Computed values

crystal & space group & system & theory & density of electronic states g(E) within roughly 0.2 eV on either side of the Fermi level [states/eV per atom] \\
\hline
Cu2P(100) surface & P4/nmm, no. 129 & 10.9 Å film & GGA-PBEsol & 0.364 \\